Calculated properties

## Si₂H₆ adsorbate on a tetragonal MoSi₂(112) slab with Si termination and a pre-existing O adlayer of 7.3 atoms nm⁻², slab cell with a surface area of 1.24 nm²
r²SCAN+rVV10//rev-vdW-DF2 results
remark: the same calculation in rev-vdW-DF2 missed its lab check on clean surfaces; the surface itself rearranges; the layer rearranges into a lower form than its reference; may include a further rebuilding of the surface
E_ads (negative if bound): -0.51 eV
ΔE_ads relative to the clean surface (positive = weaker adsorption): -0.14 eV

## α-cristobalite SiO2(101) with 4.9 single silanols per nm², C atom (in C6H20HfN3O3Sn; bonded to 3 H and N; one of 6 alike) of the adsorbed product of the step Hf-O-H* + Sn(NMe2)4 → Hf-O-Sn(NMe2)3* + HNMe2 (earlier: HfCl4 binds at O-H and loses Cl as HCl, then H2O replaces the grafted group's Cl with OH, releasing HCl (three times)), coverage 0.61 per nm²
r²SCAN ΔSCF on r²SCAN+rVV10 geometries results
remark: not checked against measurements; the product may have lower forms
C 1s BE shift vs. C bonded to 3 H and N in Sn(NMe2)4(g): 0.45 eV
initial-state contribution to ΔEB(C 1s), referenced to the C site with one N and 3 H neighbors in Sn[N(CH3)2]4(g): 0.89 eV
final-state (screening) part of the C 1s shift (relative to C bonded to 3 H and N in gaseous Sn(NMe2)4): -0.44 eV

## gaseous BMe2(SiCl3), name: dimethyl(trichlorosilyl)borane
ωB97M-V without VV10//ωB97X-D3(BJ) results
net dipole moment: 2.70 D

## amorphous InGaZnO₄ quenched at 3 K/ps, In atom (neighbours O at 2.11, 2.12, 2.14, 2.19, 2.23 and 2.52 Å; nearest metal Zn at 3.21 Å; 2.56 Å from the defect) at interstitial H (charge 0; as H on metal; nearest metals Zn at 1.8 Å, Zn at 2.1 Å, In at 2.6 Å, Zn at 2.8 Å and In at 3.1 Å)
r²SCAN results
remark: a learned potential made the glass; the structure isn't a minimum in HSE06; this form is never the stable one in HSE06
s-channel spin population in the atom's projector augmented-wave sphere: -0.003 electrons
p contribution to the atom's net spin in its projector augmented-wave (PAW) sphere: -0.004 electrons
local d spin magnetization in the PAW sphere: -0.001 electrons

## isolated neutral Be–Si diatomic system, in the lowest electronic state located
scalar-relativistic r²SCAN results
energy spacing of the two most stable electronic configurations identified at an interatomic distance of 1.8 Å: 0.78 eV
energy spacing of the two most stable electronic configurations identified at an interatomic distance of 2 Å: 0.76 eV

## gaseous HfCl3Br
PBE0-D3(BJ) results
permanent electric dipole moment: 0.15 D
E_HOMO: -9.20 eV
calculated HOMO-LUMO separation: 7.06 eV
vibrational zero-point energy: 11.5 kJ mol⁻¹
standard molar entropy S°_m(298 K): 389 J/(mol K)
calculated harmonic wavenumber of the strongest IR absorption band: 394 cm^-1

## O vacancy in a stack of monoclinic HfO₂(001) sandwiched between TiN(111) electrodes, within the monoclinic HfO₂ layer, d = 4.7 Å from the electrode's outermost plane, interface 2, 3 Hf neighbours, 6.3×10¹³ cm^-2
r²SCAN results
remark: one site in one model; not checked against measurements
defect formation energy for electrons exchanged with the electrode Fermi level, with respect to O₂ molecules: 6.54 eV
scavenging energy of this site's O into the electrode onto an inner N site, the displaced N moving towards or into the interface (negative if favorable): 6.46 eV
reaction energy for O scavenging from this site by an existing N vacancy in the electrode (negative = exothermic): 1.70 eV
reaction energy for moving this site's oxygen atom to the nearer interface (negative = exothermic): 0.84 eV

## SrTiO₃–CaTiO₃ perovskite superlattice with (111) orientation, 3/1 cation-layer stacking, stress-free
PBEsol results
remark: not checked against measurements
formation energy relative to 0.75 perovskite SrTiO₃ + 0.25 perovskite CaTiO₃: 45.5 meV per formula unit

## gaseous AlMe(tBu), name: (tert-butyl)(methyl)aluminium
ωB97X-D3(BJ) results
min. Al-C distance (centre to ligand): 1.973 Å
maximum centre-to-ligand Al–C distance: 2.007 Å
C–Al–C angle: 116 degrees

## gas-phase reaction HfCp2Cl2 + Si(OH)(NH2)3 → Hf(OSi(NH2)3)Cp2Cl + HCl, second reactant: a molecular model of a silanol on nitride; surface modeled: silicon nitride
ωB97M-V//ωB97X-D3(BJ) results
remark: not checked against measurements; the saddle lies below the separated products
298 K activation enthalpy for the singlet channel measured from the separated-reactant asymptote: -8.7 kJ mol⁻¹

## wurtzite BeO (P63mc), Si on Be's site
r²SCAN results
shortest Si–O separation, defect charge -3: 1.88 Å
magnitude of the Si displacement from its lattice site for defect charge -3: 0.57 Å
shortest Si–O separation, defect charge -4: 1.82 Å
magnitude of the Si displacement from its lattice site for defect charge -4: 0.48 Å

## intermediate species in the vapor-phase ligand exchange of Rh(CH₂CHCH₂)₃ with Al(CH₃)₂Cl producing Rh(CH₂CHCH₂)₂Cl and Al(CH₂CHCH₂)(CH₃)₂, singlet state, after bond formation but before bond cleavage
ωB97X-D3(BJ) results
entropy difference ΔS vs. free reactants (298 K, 1 bar): -190.1 J/(mol K)
Hirshfeld partial charge summed over the first reactant's atoms: 0.24 e